DFT results

| Crystal | Space group | Case | Theory | Remark | Substitution energy E$_{sub}$ [eV] |
|---|---|---|---|---|---|
| ZrTi2NiSi4 | Pm | V substituting for Zr, 1 in 4 | HSE06 hybrid DFT | doubtful: it includes the strain energy of another functional's geometry | 1.26 |